First-principles data

La3Y3Ta2O14 (space group Pm) | DFT (LDA) (remark: doubtful: it includes the strain energy of another functional's geometry) | energy of formation: -3.76 eV/atom
Zr2CSn MAX phase (space group P6_3/mmc) | PET-OMAD-S (machine-learned potential) | volume: 17.6 Å³/atom
GeP (space group C2/m), freestanding sheet, 3 layers | PBE+D3(BJ) | electron affinity: 4.25 eV
MnFeB8 (space group P2/m), (110) surface, 5.0 Å film | DFT (LDA) | net moment: 0.05 μB/atom
Y3Sc4InN8 (space group Pm), neutral missing Sc atom (v_Sc) (site 3 of 4), 32-atom cell | DFT-PBE (remark: doubtful: the moment doesn't fit the electron count, so bands are partly filled on this k-mesh) | net spin moment of the cell: 1.522 μB | largest spin moment on one atom: 0.240 μB
CeB6 (space group Pm-3m), La at the Ce position (La_Ce), 1 in 4 | DFT-PBE | substitution energy: -0.30 eV
HfTa3C4 (space group R-3m), neutral native C interstitial (C_i), under +3% of biaxial strain in the (111) plane, 32-atom cell | DFT-PBE | largest shift of a host atom: 0.357 Å
Ga2S3 (11-20) surface (space group R-3), 12.4 Å film | HSE06@PBE (remark: doubtful: the cells may differ in a second way, such as a distortion that only some of them made, so their differences needn't come from the stated change) | ionization energy: 7.01 eV
ZrTi4N5 (space group C2/m), neutral missing N atom (v_N) (next to 6 Ti), 30-atom cell, from the pure elements | DFT-r2SCAN | defect formation energy: 3.19 eV
Al3AsSb2 (space group Cm), neutral missing Sb atom (v_Sb), 30-atom cell | DFT-r2SCAN | theoretical widest gap near the Fermi level: 0.563 eV | theoretical gap between filled and empty levels: 0.000 eV
K3Ta2NbO9 (space group P4/mmm), Cl at the O position (Cl_O) (site 2 of 4), 1 in 36 | DFT-PBEsol | substitution energy: 3.03 eV
InAlGa2As3Sb (space group Cm) | DFT-PBE (remark: doubtful: it includes the strain energy of another functional's geometry) | energy of mixing from InGa3As3Sb and InAl3As3Sb in the Cm structure: 7.991 meV/atom
2H-MoS2, neutral native S interstitial (S_i), 24-atom cell | DFT-r2SCAN | theoretical widest gap near the Fermi level: 0.534 eV | theoretical gap between filled and empty levels: 0.534 eV
KAgTe (100) surface (space group P4/nmm), 11.8 Å film | DFT-PBEsol | ionization energy: 3.58 eV
CuO (space group P4_2/mmc) | DFT (LDA) (remark: doubtful: it includes the strain energy of another functional's geometry) | energy of formation: -0.77 eV/atom; vs measured: CuO (tenorite, C2/c): formation enthalpy -157.3 kJ/mol (298 K)
SnGeTe2 (space group C2/m) | DFT-PBEsol | volume: 28.2 Å³/atom